surface reaction SiHBr2(a) → SiHBr(a) + Br(a) on the Si termination of HfSi(210) (unit cell axes b < c < a) / harmonic transition-state theory on optB88-vdW//rev-vdW-DF2 (remark: the same calculation in rev-vdW-DF2 missed its lab check on barriers) / log₁₀ of the forward rate constant k_f (s⁻¹) at 200 °C 12.1 / log₁₀ of the forward rate constant k_f (s⁻¹) at 300 °C 12.2 / log₁₀ of the forward rate constant k_f (s⁻¹) at 400 °C 12.3 / log10 k_b (s⁻¹ per site, unit coverages) at 300 °C 9.7
ferroelectric orthorhombic HfO2, (N_O–H_i) defect complex, charge +1, spin 1/2, on the O site with 3 Hf at a mean 2.10 Å, about C1 symmetry / r²SCAN on HSE06 geometries (remark: this charge is never the stable one; the electron may be partly the host's own) / total hydrogen spin population 0.03 electrons / total hafnium spin population 0.01 electrons / total nitrogen spin population 0.60 electrons / total oxygen spin population 0.37 electrons
gaseous Rh(CO)2(NO), name: dicarbonyl(nitrosyl)rhodium / G0W0@ωB97X-D3(BJ)//ωB97X-D3(BJ) (remark: not checked against measurements) / vertical ionization energy from occupied level 1 (counted from the HOMO, degenerate levels as one) 8.6 eV / vertical ionization energy from occupied level 2 (counted from the HOMO, degenerate levels as one) 9.0 eV / vertical ionization energy from occupied level 3 (counted from the HOMO, degenerate levels as one) 9.3 eV / vertical ionization energy from occupied level 4 (counted from the HOMO, degenerate levels as one) 10.0 eV / vertical ionization energy from occupied level 5 (counted from the HOMO, degenerate levels as one) 15.7 eV / vertical ionization energy from occupied level 6 (counted from the HOMO, degenerate levels as one) 16.3 eV
Al0.75Sc0.25N, layered hexagonal, buckling suppressed by constraint, Zr dopant on 6.25% and compensating V_cation on 2.08% of cation sites, clamped to the wurtzite phase's (0001) plane at -1% biaxial strain, one quasi-random Al32Sc12Zr3N48 cell / r²SCAN+rVV10 (remark: not checked against measurements) / a-axis lattice constant 3.243 angstrom / cell parameter c 4.561 angstrom
rutile GeO2, clean (110) surface, ordered monolayer of the carboxylic acid C13H26O2 (R-COOH → RCOO* + H*, R = dodecyl, H* on a surface anion) / optB88-vdW on rev-vdW-DF2 geometries (remark: not checked against measurements; sensitive to the slab's thickness; a small difference, which magnifies errors) / grafting energy per additional molecule between grafting densities of 2.80 and 3.74 nm⁻² (negative = favourable) -3.6 eV
reaction H2* → 2 H* on Ni/Si-terminated NiSi(111) precovered with 1.9 (EtCp) per nm², 1.54 nm² cell / harmonic transition-state theory on RPBE//rev-vdW-DF2 (remark: any barrier to entering the layer is left out) / common logarithm of the reaction probability per surface collision from the gas phase at 300 °C, layer blocking not included -4.4
amorphous In-Ga oxide (In:Ga = 1:2), O atom (bonded to 3 In; to 4 In without the defect; 3.59 Å from the defect) at an O vacancy (charge 0; the missing O was bonded to 1 In and 2 Ga; nearest metals In at 1.7 Å, Ga at 1.8 Å, Ga at 2.8 Å, Ga at 3.1 Å and In at 3.3 Å) / DFT (r2SCAN) (remark: not checked against measurements; a learned potential made the glass; includes a lasting rearrangement of the glass; with the core hole its sign may differ) / O 1s binding energy shift without final-state effects, relative to the O average in the defect-free film -0.95 eV / O 1s BE shift (initial state only, same atom, defective minus pristine) -0.45 eV
slab model of the monoclinic ZrO2 (-111) surface (P21/c, free-standing, 6 cation layers), bare, doped with 2 Lu for Zr and 1 O vacancy per 44 Å² cell, dopants in the middle layers / r²SCAN+rVV10 (remark: not checked against measurements) / average effective coordination number of Lu 6.35 / mean distance from Lu to its bonded neighbours 2.209 angstrom / mean Bader charge q_B of lutetium 2.12 e / minimum Lu–Lu separation 4.03 angstrom / min. V_O–Lu spacing 2.22 angstrom / average change in host bond vectors far from the dopant sites 0.07 angstrom
densified SiO2 glass, reaction Si-O + H2 → Si-H + H-O of one molecule with one Si-O bond, at one 1.62 Å bond picked as typical, with the attacked Si bonded to 4 O, and the leaving O to 2 Si at an angle of 137° to the bond / transition-state theory on r²SCAN+rVV10 (remark: not checked against measurements; the glass is a bond-switching model; no tunnelling or back reaction) / log10 of the pre-exponential factor in s⁻¹ at 900 °C, including the zero-point contribution 11.8
pristine Rh(111) slab, band of the W-Cl stretch of Cl bonded to W (one mode per cell) at the reacting site after the step WCl5 → WCl4* + Cl*, 1.0 nm² cell / DFT-PBEsol (remark: not checked against measurements; the product may have lower forms) / IR intensity per cell from the dynamic dipole normal to the surface 18 km/mol
BN (F-43m), C on B's site next to interstitial H, charge -1, spin 1/2, about Cs symmetry, nucleus: B with 4 N at 1.53 to 1.57 Å, 2.21 Å from the atom with the most spin, mean of 2 alike / r²SCAN on HSE06 geometries (remark: this charge is never the stable one; in a test radical the isotropic part was over 25% off the all-electron value) / ¹¹B Fermi contact term A_iso 6.67 MHz / dipolar hyperfine coupling T of ¹¹B (A∥ = a_iso + 2T) 1.21 MHz
gas-phase dissociation CrCp(OH) → Cr(OH) + Cp / ωB97M-V//ωB97X-D3(BJ) (remark: not checked against measurements) / ΔE_diss(0 K) 3.30 eV
wurtzite AlN (P63mc), B on Al's site next to interstitial H, charge 0, spin 1/2, about Cs symmetry, nucleus: Al with 4 N at 1.89 to 1.96 Å, 3.28 Å from the atom with the most spin / PBEsol on HSE06 geometries (remark: this charge is never the stable one) / ²⁷Al quadrupolar coupling constant -3.25 MHz / integrated spin magnetization in the atom's Voronoi volume 0.021 electrons
rhombohedral LaAlO3 (R-3c), (H_i–H_i) defect complex, charge 0, Ci symmetry, atom: the other of the defect's two H, with 1 H and 2 La as neighbours / DFT (r2SCAN) / maximum eigenvalue of the atom's 3×3 on-site Hessian block (all other atoms frozen) 30.0 eV/Å² / intermediate principal value of the onsite force-constant tensor Φ_ii (all other atoms clamped) 9.44 eV/Å² / on-site force constant along the softest direction (all other atoms fixed) 2.59 eV/Å² / harmonic zero-point energy difference (H minus D) 84 meV
perovskite BaZrO3 with 1 Y for Zr and 1 F for O in 8 formula units, lowest arrangement found, stress-free, space group Cm, pseudocubic axes a ≤ b ≤ c, single domain at 0 K and fixed strain / DFT (LDA) (remark: not checked against measurements; the cell is polar, so this may be a frozen ferroelectric's response) / secant permittivity along a between ±1 MV/cm 47.3 / dielectric polarisation induced along a by a 1 MV cm⁻¹ field in the lower-permittivity sense 4.05 μC/cm2 / a-axis stored energy density U at 1 MV/cm for the stiffer polarity 2.02 J/cm³ / ΔP_a at E = 1 MV/cm (softer polarity) 4.14 μC/cm2 / energy storage density (ESD) at 1 MV/cm in the softer of the ±a directions 2.07 J/cm³
metal-insulator-metal stack of monoclinic (010) ZrO2 with (001) TiN electrodes and an additional oxygen dose of 5.5 × 10¹⁴ atoms/cm², added Mg atom (bonded to 5 O at 1.99 to 2.19 Å; 3.2 Å into the monoclinic ZrO2(010) from the electrode's outer plane) at Mg on Zr's site (3.2 Å into the monoclinic ZrO2(010) from the electrode's outer plane) in a stack / r²SCAN ΔSCF (remark: atoms' shifts narrowly missed their lab check; one small model of the interface; includes a wider rearrangement of the stack; the oxide's binding energies are probably too high) / Mg 2p BE (vs. E_F, calibrated to one measured line) 50.00 eV
an Al vacancy near the interface of Si3N4 on the polar faces of Al0.25Ga0.75N, 5.8 Å into the Al0.25Ga0.75N from interface 1, the metal face, (0001), of Al0.25Ga0.75N against Si3N4, at a site bonded to 4 N / hybrid DFT (HSE06) (remark: one site in one model; a metastable level; a broken-symmetry spin state; this method missed its lab check) / vertical charge transition level above the Al0.25Ga0.75N VBM (charge +1 → 0) 1.23 eV / E_rel (q: +1 → 0, after the vertical transition) 0.37 eV / vertical charge transition level above the Al0.25Ga0.75N VBM (charge 0 → +1) 0.50 eV / E_rel (q: 0 → +1, after the vertical transition) 0.36 eV / ΔQ (+1/0) 1.5 amu^½ Å
atomic N on the Mo(100) surface, 1.3 N atoms/nm², most stable site / r²SCAN+rVV10 on rescaled rev-vdW-DF2 geometries (remark: the same calculation in rev-vdW-DF2 missed its lab check on pure metals; run without spin, though it may be magnetic) / E_ad of N with μ_N = E(NH3) − (3/2) E(H2) (gas-phase molecules, negative if exothermic) -1.48 eV
amorphous mixed oxide of indium, gallium and zinc in the atomic proportions 3:2:1, O atom (bonded to 4 In; 3.73 Å from the defect) at interstitial H (charge +1; as a hydroxyl; nearest metals Zn at 2.3 Å, In at 2.4 Å, In at 2.6 Å, In at 2.7 Å and In at 3.5 Å) / HSE06 on r²SCAN geometries (remark: such values missed their lab check; a learned potential made the glass) / ¹⁷O quadrupolar coupling constant C_Q -1.69 MHz
Ti2N (titanium nitride) (P42/mnm), S_i, S takes a site of N and pushes that atom out, under 1 bar of S2, if no compound forms / DFT (r2SCAN) (remark: not checked against measurements; the lowest interstitial has a host atom off its site, which may take a high barrier to reach; in the undisturbed crystal it would dissolve less, bind to vacancies more strongly and perhaps move faster; beyond the dilute limit, so only a formal value) / log₁₀ solubility of S (S/host atomic ratio) at 100 °C 4.8 / log₁₀ solubility of S (S/host atomic ratio) at 400 °C 0.5 / log₁₀ solubility of S (S/host atomic ratio) at 800 °C -1.5
otherwise H-terminated Si(110), band of the symmetric As-H stretch of AsH2 bonded to Ge (mixed with the Si-H stretch of SiH bonded to three Si; one mode per cell) at the reacting site after the step AsH3(g) → AsH2* + H* (at two bonded surface atoms (bare Ge and bare Ge)), 1.3 nm² cell / r²SCAN+rVV10 (remark: the product may have lower forms) / harmonic wavenumber 2163 cm^-1 / anharmonic wavenumber estimated from a Morse potential 2085 cm^-1 / harmonic band position after H → D exchange 1540 cm^-1
[Au(C2H3N3)(H2O)3]³⁺ + C2H3N3 ⇌ [Au(C2H3N3)2(H2O)2]³⁺ + H2O in water, ligand, in any protonation state: 1,2,4-triazole / LC-ωPBE-D3(BJ)/SMD//B3LYP-D4 with no outer waters (remark: the same calculation in ωB97M-V/SMD missed its lab check; the method's mean absolute error on like measurements is 10.4 log units) / decadic logarithm of the complexation constant at 25 °C 14.8
HfZrO4 (Pc), Cr on Hf's site, polar orthorhombic phase, Hf and Zr in alternate (001) planes, charge +1, spin 1/2, about C1 symmetry, nucleus: Cr with 6 O at 1.61 to 2.13 Å, part of the defect and with the most spin / PBEsol on HSE06 geometries (remark: may be spin-contaminated) / integrated spin magnetization in the atom's Voronoi volume 1.018 electrons
pristine Ru(0001) slab, band of the antisymmetric W-F stretch of F bonded to Ru and W (the higher in wavenumber of 2 such; one mode per cell) at the reacting site after the step WF6 → WF5* + F*, 1.0 nm² cell / rev-vdW-DF2 (remark: such values missed their lab check in r2SCAN+rVV10; the product may have lower forms) / harmonic wavenumber 465 cm^-1
complex of Sn_W and a nearby H adatom in unsupported monolayer 2H-WSe2 / rev-vdW-DF2 (remark: the same atoms are lower as another defect; not checked against measurements) / E_bind for neutral pair from neutral constituents (energy released on pairing) 1.68 eV
O interstitial near the amorphous Al2O3/monolayer MoS2 interface, 5.5 Å into the amorphous Al2O3 from interface 1, bonded to 2 Al + 1 O at charge +1, bonded to 3 Al at charge -2 / HISS (remark: one site in one model; its depth differs with its charge; the same calculation in HSE06 missed its lab check) / effective correlation energy U for defect charge q = 0 1.11 eV
reaction Al(C2H5)(EtCp)* → Al(EtCp)* + C2H5* on Al/Ru-terminated RuAl(110) / RPBE//rev-vdW-DF2 (remark: this method puts whole depositions too far uphill; an adsorbate's ring lies on the surface, and has nearly left its metal) / reaction energy with each species adsorbed separately -0.27 eV
zincite (ZnO), (Ag_Zn–V_Zn) defect complex, net spin 0 μB at charge -1 and 1 μB at charge -2 / DFT (r2SCAN) (remark: from an extrapolated curve; such barriers missed their lab check, and real ones can be far lower) / classical barrier for hole capture at charge state -2 (configuration-coordinate diagram) 0.10 eV
GaN(10-10), with one NH2 on each top Ga and one H on each top N, reaction N-H* + WF6 → N-WF5* + HF (first ligand exchange), 0.99 nm² cell / RPBE//r²SCAN+rVV10 (remark: r2SCAN+rVV10 missed its lab check on barriers; other bonds change too) / transition-state energy above the adsorbed reactants 0.78 eV / E(TS) − E(separated reactants) 0.72 eV / transition-state energy relative to the adsorbed products 1.07 eV
phosphorus substituted on an Si site at the coincidence interface of tetragonal MoSi2(110) with Si-terminated 3C-polytype SiC(111), one solute atom per 0.71 nm², matched at 4:9 surface cells, rotated by 0.1°, SiC strained by -2% and -2.3% / DFT (r2SCAN) (remark: not checked against measurements; an idealized interface, with no sites tried inside the SiC) / E_seg,FS (substitutional site in bulk MoSi2, solute on the MoSi2 fracture surface, negative if favourable) -0.40 eV
bond scission of adsorbed CHNH that gives CH* and NH* on the Al-terminated (100) surface of NiAl / optB88-vdW//rev-vdW-DF2 (remark: the same calculation in rev-vdW-DF2 missed its lab check) / intrinsic activation energy of the surface step, from the adsorbed reactant 1.05 eV
half-reaction [TiF(OH)4]⁻(aq) + e⁻ ⇌ [TiF(OH)4]²⁻(aq) / ωB97M-V/C-PCM//B3LYP-D4 with no outer waters and a literature proton hydration energy (remark: the same calculation in ωB97M-V/SMD missed its lab check) / standard redox potential (vs. SHE) -1.65 V